Calculated properties

hybrid DFT (HSE06) predicts that In on Zn's site in ZnIn2Te3Se (space group P1) has a (+/0) donor level above the valence band of 1.63 eV and a (+/0) donor level below the conduction band of 0.02 eV.